According to r2SCAN+rVV10, the point defect Ar$_{\mathrm{i}}$ in rhombohedral dibismuth tritelluride has a net atomic charge of Ar from Bader analysis, defect charge state 0 of -0.11 e.